celsian-type BaAl₂Ge₂O₈
functional: r²SCAN
mean Bader basin volume (Ba): 26.0 Å³
mean Bader basin volume (Al): 3.6 Å³
mean Bader basin volume (Ge): 8.0 Å³
mean Bader basin volume (O): 18.6 Å³

Rb₂AlNp₃O₁₂ (No. 12)
functional: r2SCAN+U
mean Bader basin volume (Rb): 30.4 Å³
mean Bader basin volume (Al): 3.2 Å³
mean Bader basin volume (Np): 13.8 Å³
mean Bader basin volume (O): 16.0 Å³

MnNiSb₆ (No. 12)
functional: r²SCAN
mean Bader basin volume (Mn): 13.8 Å³
mean Bader basin volume (Ni): 14.4 Å³
mean Bader basin volume (Sb): 29.1 Å³

C₂H₆Cl₄STe (No. 14)
functional: r2SCAN+rVV10
mean Bader basin volume (C): 10.8 Å³
mean Bader basin volume (H): 6.3 Å³
mean Bader basin volume (Te): 18.4 Å³
mean Bader basin volume (S): 21.0 Å³
mean Bader basin volume (Cl): 31.8 Å³

CaRhPd2B (P4/mmm)
functional: r²SCAN
mean Bader basin volume (Ca): 12.0 Å³
mean Bader basin volume (Rh): 19.1 Å³
mean Bader basin volume (Pd): 18.7 Å³
mean Bader basin volume (B): 6.9 Å³

C13H10F3N3O2 (P-1)
functional: r2SCAN+rVV10
mean Bader basin volume (C): 9.3 Å³
mean Bader basin volume (H): 4.7 Å³
mean Bader basin volume (O): 17.3 Å³
mean Bader basin volume (N): 13.7 Å³
mean Bader basin volume (F): 15.6 Å³

AgAuZn₆ (No. 187)
functional: r²SCAN
mean Bader basin volume (Ag): 17.8 Å³
mean Bader basin volume (Au): 20.9 Å³
mean Bader basin volume (Zn): 13.2 Å³

NiPt₃ (No. 59)
functional: r²SCAN
mean Bader basin volume (Ni): 10.0 Å³

C₈H₁₅NO₂ (No. 2)
functional: r2SCAN+rVV10
mean Bader basin volume (C): 7.4 Å³
mean Bader basin volume (H): 5.5 Å³
mean Bader basin volume (O): 16.7 Å³
mean Bader basin volume (N): 12.6 Å³

WMo₁₄Cr (No. 123)
functional: r²SCAN
mean Bader basin volume (W): 16.8 Å³
mean Bader basin volume (Mo): 15.6 Å³
mean Bader basin volume (Cr): 12.0 Å³

Sr4SbS2 (Cmcm)
functional: r2SCAN+rVV10
mean Bader basin volume (Sr): 21.8 Å³
mean Bader basin volume (Sb): 58.7 Å³
mean Bader basin volume (S): 37.1 Å³

Sc₂NiAl (No. 25)
functional: r²SCAN
mean Bader basin volume (Sc): 12.0 Å³
mean Bader basin volume (Ni): 23.4 Å³
mean Bader basin volume (Al): 23.4 Å³

PdPt12Sn3 (P4/mmm)
functional: r²SCAN
mean Bader basin volume (Pd): 13.9 Å³
mean Bader basin volume (Pt): 16.9 Å³
mean Bader basin volume (Sn): 13.3 Å³

SrCa₂Rh (No. 62)
functional: r²SCAN
mean Bader basin volume (Sr): 25.8 Å³
mean Bader basin volume (Ca): 21.4 Å³
mean Bader basin volume (Rh): 57.7 Å³

FeIrZn (Imm2)
functional: r²SCAN
mean Bader basin volume (Fe): 10.6 Å³
mean Bader basin volume (Ir): 18.7 Å³
mean Bader basin volume (Zn): 11.1 Å³

PaGe₃ (No. 221)
functional: r²SCAN
mean Bader basin volume (Pa): 19.8 Å³
mean Bader basin volume (Ge): 19.1 Å³

ScMn2GeC (Cmcm)
functional: r²SCAN
mean Bader basin volume (Sc): 10.4 Å³
mean Bader basin volume (Mn): 12.5 Å³
mean Bader basin volume (Ge): 19.3 Å³
mean Bader basin volume (C): 14.2 Å³

SrEuCu₂Sn₄ (No. 38)
functional: r²SCAN
mean Bader basin volume (Sr): 20.1 Å³
mean Bader basin volume (Eu): 22.1 Å³
mean Bader basin volume (Cu): 18.1 Å³
mean Bader basin volume (Sn): 30.2 Å³

La₂GeNbN₅ (No. 36)
functional: r²SCAN
mean Bader basin volume (La): 17.9 Å³
mean Bader basin volume (Ge): 9.1 Å³
mean Bader basin volume (Nb): 10.4 Å³
mean Bader basin volume (N): 13.9 Å³

NaLaBe₂H₈ (No. 147)
functional: r²SCAN
mean Bader basin volume (Na): 10.2 Å³
mean Bader basin volume (La): 20.1 Å³
mean Bader basin volume (Be): 2.1 Å³
mean Bader basin volume (H): 12.1 Å³

Ta₂Ga (No. 140)
functional: r²SCAN
mean Bader basin volume (Ta): 17.0 Å³
mean Bader basin volume (Ga): 16.2 Å³

Cu₁₁V₆O₂₆ (No. 2)
functional: r²SCAN
mean Bader basin volume (Cu): 9.5 Å³
mean Bader basin volume (V): 7.5 Å³
mean Bader basin volume (O): 13.1 Å³

LaNi₂Al₂ (No. 129)
functional: r²SCAN
mean Bader basin volume (La): 21.4 Å³
mean Bader basin volume (Ni): 22.7 Å³
mean Bader basin volume (Al): 10.7 Å³

ZnGa₁₅ (No. 187)
functional: r²SCAN
mean Bader basin volume (Zn): 15.8 Å³
mean Bader basin volume (Ga): 18.7 Å³